Computed values

| Crystal | Space group | Case | Theory | Surface formation energy [J/m^2] |
|---|---|---|---|---|
| Ba8PbZn15O24 | Fmm2 | (001) surface | r2SCAN | 0.6 |
| Ga7Nb8O32Sc | Cm, #8 | (2 0 -1) slab | r2SCAN | 0.7 |
| La4Co3O9 | Pnma | (010) surface | r2SCAN | 1.0 |
| CuGaHg2Se4 | I-42m, #121 | (1 1 0) slab | r²SCAN+rVV10 | 0.4 |